First-principles data

Calculations on trigonal Ta2CSb2 (P-3m1, #164) with DFT-r2SCAN yield a formation enthalpy of -0.33 eV per atom.